First-principles data

Calculations on a (001) film of SrNi4P2 (about 9 Å thick (on the ordered crystal's own axes), with Zr for the outermost Sr) with PBEsol yield a work function of 4.6 eV.

With optB88-vdW, we obtain for the (11$\bar{2}$0) face of TaWMo$_{2}$P$_{4}$ (P3m1) (4.8 Å slab) a work function of 4.8 eV.

With PBEsol, we obtain for the (100) face of CaNi$_{2}$Ga$_{2}$ (P4/nmm) (8.2 Å slab) a work function of 3.9 eV.

Calculations on the (001) face of Ti$_{2}$NbIn (Cmcm) (7.1 Å slab) with PBEsol yield a work function of 4.4 eV.

Calculations on the (010) surface of Ag5Al (Cmmm) (6.0 Å film) with SOGGA (remark: doubtful) yield a work function of 4.4 eV.

With r2SCAN+D3(BJ), we obtain for a 2D form of KOsOCl$_{4}$ (C2/m) (1 ML) a work function of 6.9 eV.

Calculations on a (0001)-oriented slab of Co$_{3}$Pd (around 8 Å in thickness) with PBEsol yield a work function of 5.1 eV.

Calculations on the (010) face of MnAlSi (Pnma) (7.6 Å slab) with PBEsol yield a work function of 4.3 eV.

Calculations on the (100) face of Sn$_{2}$HgBi$_{2}$ (P$\bar{1}$) (13.2 Å slab) with LDA yield a work function of 4.2 eV.

With r2SCAN+SOC, we obtain for the (010) face of Mo$_{2}$C (Pnnm) (7.8 Å slab) a work function of 3.7 eV. When Mo2C (phase not stated) is measured, the work function is 4.74 eV.

With HSE06, we obtain for the (101) face of Ti$_{2}$RuNi$_{2}$Al$_{5}$ (P4/mmm) (11.4 Å slab) a work function of 3.9 eV.

Calculations on the (110) surface of Zr2MnRh (P4/mmm) (11.3 Å film) with r²SCAN (remark: doubtful) yield a work function of 3.9 eV.

With LDA, we obtain for a 2D form of Li$_{2}$RuBr$_{6}$ (P$\bar{3}$1m) (1 ML) a work function of 6.5 eV.

With LDA, we obtain for the (10$\bar{1}$0) face of IrGa$_{2}$ (P$\bar{6}$2m) (6.1 Å slab) a work function of 4.9 eV.

With HSE06, we obtain for the (11$\bar{2}$0) face of Be$_{2}$Hf (P6/mmm) (3.8 Å slab) a work function of 4.2 eV.

With r2SCAN+D3(BJ)-ATM, we obtain for the (001) face of Nb$_{4}$InTe$_{4}$Se$_{4}$ (F$\bar{4}$3m) (5.5 Å slab) a work function of 4.9 eV.

Calculations on the (100) surface of CdSn4Te5 (I4/m) (14.8 Å film) with PBEsol yield a work function of 4.3 eV.

Calculations on the (110) face of MgNi$_{2}$H$_{3}$ (Cmce) (8.0 Å slab) with PBEsol yield a work function of 4.1 eV.

Calculations on the (10$\bar{1}$0) face of CaCu$_{2}$Al (P6$_{3}$/mmc) (3.6 Å slab) with r²SCAN (remark: doubtful) yield a work function of 3.1 eV.

With PBEsol+D3, we obtain for the (100) face of BaAu$_{2}$GaAl (I$\bar{4}$m2) (8.9 Å slab) a work function of 3.5 eV.

With HSE06, we obtain for the (0001) surface of Ba3RuN3 (P63/m) (5.5 Å film) a work function of 2.3 eV.

With HSE06, we obtain for the (110) face of CaTcF$_{6}$ (Fm$\bar{3}$m) (8.8 Å slab) a work function of 5.4 eV.

With HSE06, we obtain for the (001) surface of Y5AuTe4 (I4/m) (12.1 Å film) a work function of 3.3 eV.

With PBEsol, we obtain for the (001) face of pyroxene-type FeGeO$_{3}$ (10.0 Å slab) a work function of 5.0 eV.